Crystal; Space group; Theory; Remark; Calculated band gap Eg [eV]
silver zinc tin sulfide (Ag2ZnSnS4); Pm, No. 6; hybrid DFT (HSE06); -; 1.0
KYCdSeS2; R3m, No. 160; hybrid DFT (HSE06); -; 2.8
SrCa2GeI2; C2, No. 5; hybrid DFT (HSE06); -; 1.1
neodymium tantalate (NdTaO4); P2_1/c, No. 14; hybrid DFT (HSE06); 4f levels left out; 5.2